{"compound": "Cr3Se4", "space_group": "No. 2", "method": "DFT-r2SCAN", "density of states within about 0.4 eV of the Fermi energy [states/eV per atom]": 0.256, "maximum spin magnetic moment on a single atom [μ_B]": 3.338, "lab value": "Cr3Se4 (C2/m): ordered moment = 4 μB (for Cr, 4.2 K, Cr I site)"}
{"compound": "Mg4Pt2Ag", "space_group": "No. 166", "system": "Cd_Ag defect, site fraction 1/4", "method": "DFT-HSE06", "density of states within about 0.4 eV of the Fermi energy [states/eV per atom]": 0.298}
{"compound": "Y2PtPd3In2", "space_group": "No. 156", "system": "Pb_In defect (next to 6 Pd), site fraction 1/8", "method": "N12", "density of states within about 0.4 eV of the Fermi energy [states/eV per atom]": 0.563}
{"compound": "Ni2Se3", "space_group": "No. 167", "system": "V_Ni× defect, 30 atoms per supercell", "method": "DFT-r2SCAN", "density of states within about 0.4 eV of the Fermi energy [states/eV per atom]": 0.579}
{"compound": "Y3Zn", "space_group": "P4/mmm", "method": "HISS", "density of states within about 0.4 eV of the Fermi energy [states/eV per atom]": 0.902}
{"compound": "Ru4RhNi3", "space_group": "No. 44", "method": "DFT-r2SCAN", "density of states within about 0.4 eV of the Fermi energy [states/eV per atom]": 1.276}
{"compound": "TaW3S5Se3", "space_group": "Pm", "method": "GFN1-xTB (tight binding)", "density of states within about 0.4 eV of the Fermi energy [states/eV per atom]": 0.338}
{"compound": "Sr2Pd4ZnP3", "space_group": "No. 115", "method": "vdW-DF3-opt1", "density of states within about 0.4 eV of the Fermi energy [states/eV per atom]": 0.473}
{"compound": "Hf5Te4Se4", "space_group": "C2/m", "method": "DFT-PBEsol", "density of states within about 0.4 eV of the Fermi energy [states/eV per atom]": 0.409, "energy of mixing ΔE_mix (reference states: Hf5Te8 and Hf5Se8, both in space group C2/m) [meV atom⁻¹]": 15.45}
{"compound": "Hf6CuZn5", "space_group": "C2/m", "system": "Ga substituting for Zn (site 1 of 3), 1 in 10", "method": "DFT-HSE06", "density of states within about 0.4 eV of the Fermi energy [states/eV per atom]": 0.378}
{"compound": "PtGaSi", "space_group": "No. 129", "method": "optB88-vdW", "density of states within about 0.4 eV of the Fermi energy [states/eV per atom]": 0.309}
{"compound": "Ba2Pt3PdGe4", "space_group": "No. 115", "method": "DFT-PBEsol", "density of states within about 0.4 eV of the Fermi energy [states/eV per atom]": 0.539}
{"compound": "W2ReMoS6Se2", "system": "2D sheet", "method": "BLYP", "density of states within about 0.4 eV of the Fermi energy [states/eV per atom]": 0.318}
{"compound": "Co2HfSi2", "space_group": "I4/mmm", "system": "La substituting for Hf, 1 in 5", "method": "AM05", "density of states within about 0.4 eV of the Fermi energy [states/eV per atom]": 0.614}
{"compound": "Sc3SiS2", "space_group": "No. 71", "system": "Si_S× defect, 30 atoms per supercell", "method": "WC", "density of states within about 0.4 eV of the Fermi energy [states/eV per atom]": 0.284}
{"compound": "Ag3Zn3In", "space_group": "No. 176", "system": "Zn_Ag× defect, 28 atoms per supercell", "method": "DFT-PBEsol", "remark": "doubtful", "density of states within about 0.4 eV of the Fermi energy [states/eV per atom]": 0.231}
{"compound": "Y5Rh2Pd", "space_group": "No. 69", "system": "Rh_i× defect, 32 atoms per supercell", "method": "r2SCAN+rVV10", "density of states within about 0.4 eV of the Fermi energy [states/eV per atom]": 0.741}
{"compound": "TiNi2Cu", "space_group": "No. 123", "system": "Ni_Cu× defect, 32 atoms per supercell", "method": "optB86b-vdW", "density of states within about 0.4 eV of the Fermi energy [states/eV per atom]": 0.532}
{"compound": "HfTa2Nb2C5", "space_group": "No. 12", "system": "C_i× defect, 30 atoms per supercell", "method": "DFT-HSE06", "density of states within about 0.4 eV of the Fermi energy [states/eV per atom]": 0.239}
{"compound": "Pd5InSe", "space_group": "No. 123", "system": "Te_Se defect, site fraction 1/4", "method": "DFT-r2SCAN", "density of states within about 0.4 eV of the Fermi energy [states/eV per atom]": 0.399}
{"compound": "Mg7CuSi4", "space_group": "Pm", "system": "far pair", "method": "DFT-r2SCAN", "density of states within about 0.4 eV of the Fermi energy [states/eV per atom]": 0.249}
{"compound": "Ge4C", "space_group": "No. 2", "method": "DFT-HSE06", "density of states within about 0.4 eV of the Fermi energy [states/eV per atom]": 0.034}
{"compound": "CaMg8Al4", "space_group": "No. 12", "system": "Ca_Mg× defect (14-fold site), 26 atoms per supercell", "method": "r2SCAN-L", "density of states within about 0.4 eV of the Fermi energy [states/eV per atom]": 0.414}
{"compound": "Ir2Rh9Co", "space_group": "No. 123", "system": "B_i× defect, 48 atoms per supercell", "method": "DFT-PBEsol", "remark": "not the ground state", "density of states within about 0.4 eV of the Fermi energy [states/eV per atom]": 1.275, "spin polarisation in the vicinity of the Fermi level [%]": 0.02, "maximum spin magnetic moment on a single atom [μ_B]": 1.602}